PBEsol run on SrCa2Au (Pnma), (010) surface, 5.0 Å film finished: computed electronic band gap = 0.00 eV